Calculated properties

When oxygen-deficient ferroelectric o-phase ZrO2 (Pca2_1), uncompensated, O-site vacancy fraction 1.56% ((001) film at -2% biaxial strain, Zr32O63 cell, single domain, axis 1 the long one and 3 along the polarization as counted from fluorite) is calculated with r²SCAN+rVV10 (remark: not checked against measurements), the stress-form piezoelectric constant (e33) is -1.22 C/m², the stress-form piezoelectric constant (e31) is -0.88 C/m², the stress-form piezoelectric constant (e32) is -1.98 C/m², the stress-form piezoelectric constant (e15) is -0.06 C/m² and the stress-form piezoelectric constant (e24) is 0.84 C/m².
We ran LDA on the Sr4Ti3O10 member of the Ruddlesden-Popper homologous series (stress-free, space group Cmce, the ideal Ruddlesden-Popper cell's axes a ≤ b) (remark: the same calculation in r2SCAN+rVV10 missed its lab check; the soft mode is very sensitive to the pseudopotentials) and found that its soft-mode wavenumber along a is 73 1/cm, its frequency of the soft mode polarized along b is 73 1/cm, its frequency of the soft mode polarized along c is 187 1/cm, its soft-mode fraction of the ionic dielectric constant along a is 0.21, its ratio of the soft-mode dielectric strength to the ionic permittivity along b is 0.21 and its soft-mode fraction of the ionic dielectric constant along c is 0.30.
When the reaction C8H17S* + H* → OctSH at a full inhibitor layer of 1-octanethiol (bound by OctSH + OH* → C8H17S* + H2O; 4.5 per nm²) on a-Al2O3 with an OH site density of 7.2 sites/nm² (1.11 nm² cell) is calculated with transition-state theory on HSE06-D3(BJ)//r²SCAN+rVV10 (remark: r2SCAN+rVV10 missed its lab check on layers' densities and losses; one patch of a glass that a learned potential made; the loss may only thin the layer; the saddle may be that of another motion; the slab has a lower form), the log10 of net reaction events per site per second at 150 °C, disregarding competing reactions is -0.7, the log10 of net reaction events per site per second at 250 °C, disregarding competing reactions is 2.1, the log10 of net reaction events per site per second at 350 °C, disregarding competing reactions is 3.9 and the log10 of net reaction events per site per second at 450 °C, disregarding competing reactions is 5.3.
We ran r²SCAN-D4//ωB97X-D3(BJ) on the gas-phase ion-pair formation e⁻ + tmeda → (CH3)2NCH2CH2N(CH2)CH3⁺ + H⁻ + e⁻ (parent molecule: tetramethylethylenediamine) (remark: not checked against measurements) and found that its thermodynamic threshold (T = 0 K) is 8.20 eV.
We ran ωB97X-D3(BJ) on gaseous Si(vinyl) (name: vinylsilicon) and found that its ZPVE is 1.101 eV, its harmonic wavenumber of the lowest-frequency vibration is 177 1/cm and its highest ν_harm is 3227 1/cm.
We ran r²SCAN on an O atom (bonded to 1 In, 1 Ga and 1 Zn; 3.53 Å from the defect) at interstitial H (charge +1; as a hydroxyl; nearest metals Zn at 2.4 Å, Zn at 2.5 Å, In at 2.6 Å, Ga at 2.9 Å and In at 3.0 Å) in amorphous phase of InGaZnO4 (3 K/ps quench) (remark: such values missed their lab check; a learned potential made the glass; includes a lasting rearrangement of the glass) and found that its ¹⁷O NMR quadrupolar coupling parameter C_Q is 4.57 MHz and its electric-field-gradient (EFG) asymmetry η is 0.86.
We ran a mean-field microkinetic model on rev-vdW-DF2 (worse than guessing on published processes) on thermal atomic layer deposition of RuSi from sequential pulses of [RuCl2(CO)3]2 and then SiH2Cl2 on the Ru/Si-terminated (110) surface of CsCl-type RuSi (doses: 10 Pa for 2 s then 100 Pa for 10 s, with 5 s purges) (remark: this model missed its lab check; growth from the precursor alone may be false; the model has no sink for the precursor's carbon, so any that stays limits growth; some by-products' volatility is assumed; self-limited growth, off the film's composition, with solid SiC favoured) and found that its net GPC (Ru, 100 °C) is 0.69 atoms/nm² and its net GPC (Si, 100 °C) is 1.0 atoms/nm².
We ran DD-RSH-CAM on Ti_{i} in HfO2 (Pca21) and found that its nearest-neighbour Ti–O distance, charge state +4 is 1.87 angstrom, its nearest-neighbour Ti–O distance, charge state +3 is 1.92 angstrom, its nearest-neighbour Ti–O distance, charge state +2 is 1.93 angstrom, its nearest-neighbour Ti–O distance, charge state +1 is 1.96 angstrom, its nearest-neighbour Ti–O distance, charge state 0 is 2.03 angstrom and its nearest-neighbour Ti–O distance, charge state -2 is 2.04 angstrom.
When a free pair of neutral oxygen and iron atoms (lowest electronic state found, classical scattering by the repulsive part of the potential, Fe striking O at rest, by laboratory energy) is calculated with scalar-relativistic r²SCAN (remark: not checked against measurements), the nuclear stopping cross-section Sn(E) at E = 449 eV is 302 eV Å², the nuclear stopping cross-section Sn(E) at E = 1347 eV is 536 eV Å², the nuclear stopping cross-section Sn(E) at E = 4491 eV is 909 eV Å² and the nuclear stopping cross-section Sn(E) at E = 13472 eV is 1180 eV Å².
We ran scalar-relativistic PBE0 on a free pair of neutral arsenic and indium atoms (lowest electronic state found, relative to the separate atoms) (remark: not checked against measurements) and found that its pair interaction energy at an interatomic distance of 2.2 Å is -0.996 eV and its pair interaction energy at an interatomic distance of 2.4 Å is -1.561 eV.
When an O atom (bonded to 1 In and 3 Zn at 2.02 to 2.17 Å) (the lower in coupling of 2 such) in amorphous oxide of In and Zn in the atomic ratio 1:3 (defect-free, quenched sample 4) is calculated with LAK on r²SCAN geometries (remark: such values missed their lab check; a learned potential made the glass), the ¹⁷O NMR quadrupolar coupling parameter C_Q is -0.59 MHz.
When a surface C atom (bonded to 3 H, and to C of the adsorbate; 1.3 Å above the adsorbate-free surface's top heavy atom) beside reacted 3-hexyne (turned into C7H13 (with CH3 from the slab, on Si)) on amorphous SiO2 bearing 4.1 silicon-bound CH3 groups per square nanometer (coverage 0.69 per nm²) is calculated with r²SCAN on r²SCAN+rVV10 geometries (remark: one small patch, and a learned potential made the glass; other products may be lower), the Bader charge on C in the ground state is 0.01 e and the Bader charge on core-ionised C, counting the hole's positive charge is -1.11 e.
When dicarbonyl(methylcyclopentadienyl)(nitrosyl)molybdenum adsorbed on a full inhibitor layer of bis(dimethylamino)dimethylsilane (bound by SiMe2(NMe2)2 → SiC4H12N* + C2H6N*; 1.1 per nm²) on bare TiN(100) (1.78 nm² cell) is calculated with transition-state theory on rev-vdW-DF2//r²SCAN+rVV10 (remark: not checked against measurements; it binds more strongly between the inhibitors; with estimated vibrations), the Arrhenius activation energy for molecular desorption (250 °C) is 0.94 eV, the 150 °C rate constant for desorption as the intact molecule, as log10(k/s⁻¹) is 9.0, the 250 °C rate constant for desorption as the intact molecule, as log10(k/s⁻¹) is 11.2 and the 350 °C rate constant for desorption as the intact molecule, as log10(k/s⁻¹) is 12.6.
When untwisted double-layer MoSe2 with staggered AbA BcB stacking order (at +1% biaxial strain, sites lettered from the bottom, anions in capitals) is calculated with rev-vdW-DF2 (remark: not checked against measurements; sensitive to the choice of valence shells), the perpendicular distance between facing atomic planes of neighbouring layers is 3.133 angstrom.
When CH3Br adsorbed on Al-terminated γ-TiAl(110) is calculated with r²SCAN+rVV10//rev-vdW-DF2 (remark: the same calculation in rev-vdW-DF2 missed its lab check on binding energies; the slab's lower magnetic state isn't used), the Gibbs free energy change on adsorption (harmonic) at 200 °C and 10 Pa is 0.66 eV, the Gibbs free energy change on adsorption (harmonic) at 300 °C and 10 Pa is 0.87 eV and the Gibbs free energy change on adsorption (harmonic) at 400 °C and 10 Pa is 1.07 eV.
We ran r²SCAN on Ir_{Si} in α-Si3N4 (on the 6c site with 4 N neighbours at a mean 1.74 Å) and found that its Bader charge on Ir for defect charge state q = +2 is 1.57 e, its Bader charge on Ir for defect charge state q = +1 is 1.49 e, its Bader charge on Ir for defect charge state q = 0 is 1.28 e, its Bader charge on Ir for defect charge state q = -2 is 0.63 e, its Bader charge on Ir for defect charge state q = -3 is 0.10 e and its Bader charge on Ir for defect charge state q = -4 is -0.33 e.